Calculated properties

According to DFT-r2SCAN, Ti$_4$NbNi [P4/mmm, tetragonal] (remark: metallic, and in good metals electrons carry most of the heat) has a B/G of 3.77, a longitudinal wave velocity of 5.62 km s⁻¹, a shear-wave speed c$_s$ of 2.49 km s⁻¹, a v$_m$ of 2.81 km s⁻¹, a Debye temperature T$_D$ of 332 K and a κ$_{ph}$,min of 0.93 W/mK. According to r2SCAN+rVV10, Ca2ZrSe4 [Pbam] has a B/G of 2.03, a longitudinal wave velocity of 4.49 km s⁻¹, a shear-wave speed c$_s$ of 2.45 km s⁻¹, a v$_m$ of 2.73 km s⁻¹, a Debye temperature T$_D$ of 275 K and a κ$_{ph}$,min of 0.60 W/mK. At the DFT-r2SCAN level, Sc$_3$CSe$_2$ [C2/m, monoclinic] (remark: metallic, and in good metals electrons carry most of the heat) shows a B/G of 1.42, a longitudinal wave velocity of 6.58 km s⁻¹, a shear-wave speed c$_s$ of 3.97 km s⁻¹, a v$_m$ of 4.38 km s⁻¹, a Debye temperature T$_D$ of 501 K and a κ$_{ph}$,min of 1.2 W/mK. According to DFT-r2SCAN, double perovskite Ba$_2$InTaO$_6$ has a B/G of 1.79, a longitudinal wave velocity of 6.01 km s⁻¹, a shear-wave speed c$_s$ of 3.40 km s⁻¹, a v$_m$ of 3.78 km s⁻¹, a Debye temperature T$_D$ of 463 K and a κ$_{ph}$,min of 1.2 W/mK. According to r2SCAN+rVV10, Sr$_3$Pd$_2$Sb$_3$ [Cmcm, orthorhombic] (remark: metallic, and in good metals electrons carry most of the heat) has a B/G of 1.69, a longitudinal wave velocity of 4.05 km s⁻¹, a shear-wave speed c$_s$ of 2.33 km s⁻¹, a v$_m$ of 2.59 km s⁻¹, a Debye temperature T$_D$ of 258 K and a κ$_{ph}$,min of 0.54 W/mK. According to DFT-r2SCAN, Ag$_2$MgF$_4$ [I4/mmm, tetragonal] has a B/G of 6.19, a longitudinal wave velocity of 4.15 km s⁻¹, a shear-wave speed c$_s$ of 1.51 km s⁻¹, a v$_m$ of 1.72 km s⁻¹, a Debye temperature T$_D$ of 217 K and a κ$_{ph}$,min of 0.72 W/mK. According to DFT-r2SCAN, CuMg$_4$O$_5$ [C2/m, monoclinic] has a B/G of 1.43, a longitudinal wave velocity of 8.50 km s⁻¹, a shear-wave speed c$_s$ of 5.12 km s⁻¹, a v$_m$ of 5.66 km s⁻¹, a Debye temperature T$_D$ of 799 K and a κ$_{ph}$,min of 2.3 W/mK. According to DFT-r2SCAN, Fe6NiPt [Cmmm] (remark: metallic, and in good metals electrons carry most of the heat) has a B/G of 2.62, a longitudinal wave velocity of 5.39 km s⁻¹, a shear-wave speed c$_s$ of 2.71 km s⁻¹, a v$_m$ of 3.04 km s⁻¹, a Debye temperature T$_D$ of 392 K and a κ$_{ph}$,min of 1.1 W/mK. At the DFT-r2SCAN level, HgFe(SCN)4 [I-4] shows a B/G of 1.93, a longitudinal wave velocity of 2.24 km s⁻¹, a shear-wave speed c$_s$ of 1.24 km s⁻¹, a v$_m$ of 1.38 km s⁻¹, a Debye temperature T$_D$ of 151 K and a κ$_{ph}$,min of 0.35 W/mK. At the r2SCAN+U level, AgMgCrF$_6$ [P-31c, trigonal] shows a B/G of 3.02, a longitudinal wave velocity of 4.49 km s⁻¹, a shear-wave speed c$_s$ of 2.15 km s⁻¹, a v$_m$ of 2.42 km s⁻¹, a Debye temperature T$_D$ of 303 K and a κ$_{ph}$,min of 0.86 W/mK. At the r2SCAN+U level, Li2VCl4 [Cmmm] shows a B/G of 1.56, a longitudinal wave velocity of 4.45 km s⁻¹, a shear-wave speed c$_s$ of 2.62 km s⁻¹, a v$_m$ of 2.90 km s⁻¹, a Debye temperature T$_D$ of 322 K and a κ$_{ph}$,min of 0.75 W/mK. According to DFT-r2SCAN, Cs$_3$PdH$_5$ [P4/mbm, tetragonal] has a B/G of 2.44, a longitudinal wave velocity of 2.29 km s⁻¹, a shear-wave speed c$_s$ of 1.18 km s⁻¹, a v$_m$ of 1.32 km s⁻¹, a Debye temperature T$_D$ of 138 K and a κ$_{ph}$,min of 0.32 W/mK. According to DFT-r2SCAN, Ba$_2$Pd$_4$Ga$_3$Si [P-4m2, tetragonal] (remark: metallic, and in good metals electrons carry most of the heat) has a B/G of 4.19, a longitudinal wave velocity of 3.51 km s⁻¹, a shear-wave speed c$_s$ of 1.49 km s⁻¹, a v$_m$ of 1.69 km s⁻¹, a Debye temperature T$_D$ of 182 K and a κ$_{ph}$,min of 0.48 W/mK. At the r2SCAN+rVV10 level, InPSe2S2 [C2, No. 5] shows a B/G of 1.84, a longitudinal wave velocity of 3.30 km s⁻¹, a shear-wave speed c$_s$ of 1.85 km s⁻¹, a v$_m$ of 2.06 km s⁻¹, a Debye temperature T$_D$ of 207 K and a κ$_{ph}$,min of 0.44 W/mK. At the DFT-r2SCAN level, Y3Ag2Sn4 [C2/m] (remark: metallic, and in good metals electrons carry most of the heat) shows a B/G of 2.23, a longitudinal wave velocity of 4.03 km s⁻¹, a shear-wave speed c$_s$ of 2.14 km s⁻¹, a v$_m$ of 2.39 km s⁻¹, a Debye temperature T$_D$ of 244 K and a κ$_{ph}$,min of 0.54 W/mK. At the DFT-r2SCAN level, RuTeSe [P2$_1$/c, monoclinic] shows a B/G of 1.56, a longitudinal wave velocity of 5.33 km s⁻¹, a shear-wave speed c$_s$ of 3.13 km s⁻¹, a v$_m$ of 3.47 km s⁻¹, a Debye temperature T$_D$ of 377 K and a κ$_{ph}$,min of 0.86 W/mK. At the DFT-r2SCAN level, Hf$_9$Mo$_4$B [P6$_3$/mmc, hexagonal] (remark: metallic, and in good metals electrons carry most of the heat) shows a B/G of 2.21, a longitudinal wave velocity of 4.41 km s⁻¹, a shear-wave speed c$_s$ of 2.35 km s⁻¹, a v$_m$ of 2.62 km s⁻¹, a Debye temperature T$_D$ of 292 K and a κ$_{ph}$,min of 0.71 W/mK. At the DFT-r2SCAN level, W$_2$FeB$_2$ [P4/mbm, tetragonal] (remark: metallic, and in good metals electrons carry most of the heat) shows a B/G of 1.60, a longitudinal wave velocity of 6.44 km s⁻¹, a shear-wave speed c$_s$ of 3.75 km s⁻¹, a v$_m$ of 4.16 km s⁻¹, a Debye temperature T$_D$ of 566 K and a κ$_{ph}$,min of 1.6 W/mK. At the DFT-r2SCAN level, Sr$_4$TiRuO$_8$ [Cmmm, orthorhombic] shows a B/G of 1.99, a longitudinal wave velocity of 6.41 km s⁻¹, a shear-wave speed c$_s$ of 3.52 km s⁻¹, a v$_m$ of 3.92 km s⁻¹, a Debye temperature T$_D$ of 488 K and a κ$_{ph}$,min of 1.3 W/mK. According to DFT-r2SCAN, CoPt$_6$Al [P4/mmm, tetragonal] (remark: metallic, and in good metals electrons carry most of the heat) has a B/G of 2.73, a longitudinal wave velocity of 4.53 km s⁻¹, a shear-wave speed c$_s$ of 2.25 km s⁻¹, a v$_m$ of 2.52 km s⁻¹, a Debye temperature T$_D$ of 307 K and a κ$_{ph}$,min of 0.84 W/mK. At the DFT-r2SCAN level, V$_6$MnRh [Amm2, orthorhombic] (remark: metallic, and in good metals electrons carry most of the heat) shows a B/G of 1.98, a longitudinal wave velocity of 5.93 km s⁻¹, a shear-wave speed c$_s$ of 3.26 km s⁻¹, a v$_m$ of 3.63 km s⁻¹, a Debye temperature T$_D$ of 461 K and a κ$_{ph}$,min of 1.3 W/mK. According to DFT-r2SCAN, Y$_4$RuCu$_2$Zn [R-3m, rhombohedral] (remark: metallic, and in good metals electrons carry most of the heat) has a B/G of 2.29, a longitudinal wave velocity of 4.46 km s⁻¹, a shear-wave speed c$_s$ of 2.34 km s⁻¹, a v$_m$ of 2.62 km s⁻¹, a Debye temperature T$_D$ of 283 K and a κ$_{ph}$,min of 0.67 W/mK. At the DFT-r2SCAN level, SrS$_3$ [P-42$_1$m, tetragonal] shows a B/G of 1.67, a longitudinal wave velocity of 4.77 km s⁻¹, a shear-wave speed c$_s$ of 2.75 km s⁻¹, a v$_m$ of 3.06 km s⁻¹, a Debye temperature T$_D$ of 322 K and a κ$_{ph}$,min of 0.72 W/mK. According to DFT-r2SCAN, ordered NiGa$_{0.75}$Al$_{0.25}$ [R3, rhombohedral] (remark: metallic, and in good metals electrons carry most of the heat) has a B/G of 2.22, a longitudinal wave velocity of 5.77 km s⁻¹, a shear-wave speed c$_s$ of 3.06 km s⁻¹, a v$_m$ of 3.42 km s⁻¹, a Debye temperature T$_D$ of 443 K and a κ$_{ph}$,min of 1.3 W/mK. At the DFT-r2SCAN level, Zr$_{10}$In$_3$Sb$_3$ [P-62m, hexagonal] (remark: metallic, and in good metals electrons carry most of the heat) shows a B/G of 1.99, a longitudinal wave velocity of 4.96 km s⁻¹, a shear-wave speed c$_s$ of 2.72 km s⁻¹, a v$_m$ of 3.03 km s⁻¹, a Debye temperature T$_D$ of 319 K and a κ$_{ph}$,min of 0.72 W/mK. According to r2SCAN+rVV10, Fe$_2$Te [P-3m1, trigonal] (remark: metallic, and in good metals electrons carry most of the heat) has a B/G of 1.79, a longitudinal wave velocity of 3.23 km s⁻¹, a shear-wave speed c$_s$ of 1.83 km s⁻¹, a v$_m$ of 2.03 km s⁻¹, a Debye temperature T$_D$ of 227 K and a κ$_{ph}$,min of 0.54 W/mK. At the DFT-r2SCAN level, Ta$_3$Mn$_2$Ru [P4/mmm, tetragonal] (remark: metallic, and in good metals electrons carry most of the heat) shows a B/G of 2.15, a longitudinal wave velocity of 5.47 km s⁻¹, a shear-wave speed c$_s$ of 2.93 km s⁻¹, a v$_m$ of 3.27 km s⁻¹, a Debye temperature T$_D$ of 398 K and a κ$_{ph}$,min of 1.1 W/mK. At the DFT-r2SCAN level, La3Ru2Ge4 [C2/m] (remark: metallic, and in good metals electrons carry most of the heat) shows a B/G of 2.22, a longitudinal wave velocity of 4.38 km s⁻¹, a shear-wave speed c$_s$ of 2.32 km s⁻¹, a v$_m$ of 2.60 km s⁻¹, a Debye temperature T$_D$ of 274 K and a κ$_{ph}$,min of 0.63 W/mK. According to DFT-r2SCAN, Ba4AgZn3 [Pmm2] (remark: metallic, and in good metals electrons carry most of the heat) has a B/G of 4.16, a longitudinal wave velocity of 2.39 km s⁻¹, a shear-wave speed c$_s$ of 1.02 km s⁻¹, a v$_m$ of 1.15 km s⁻¹, a Debye temperature T$_D$ of 105 K and a κ$_{ph}$,min of 0.23 W/mK. At the DFT-r2SCAN level, IrPd$_3$Pt$_4$ [I4/mmm, tetragonal] (remark: metallic, and in good metals electrons carry most of the heat) shows a B/G of 3.25, a longitudinal wave velocity of 4.42 km s⁻¹, a shear-wave speed c$_s$ of 2.07 km s⁻¹, a v$_m$ of 2.33 km s⁻¹, a Debye temperature T$_D$ of 281 K and a κ$_{ph}$,min of 0.78 W/mK. According to DFT-r2SCAN, pyrite-type ZnS$_2$ has a B/G of 1.98, a longitudinal wave velocity of 5.75 km s⁻¹, a shear-wave speed c$_s$ of 3.16 km s⁻¹, a v$_m$ of 3.53 km s⁻¹, a Debye temperature T$_D$ of 404 K and a κ$_{ph}$,min of 1.0 W/mK. According to DFT-r2SCAN, Ba2TbSbO6 [Fm-3m] has a B/G of 1.69, a longitudinal wave velocity of 6.03 km s⁻¹, a shear-wave speed c$_s$ of 3.46 km s⁻¹, a v$_m$ of 3.85 km s⁻¹, a Debye temperature T$_D$ of 463 K and a κ$_{ph}$,min of 1.2 W/mK.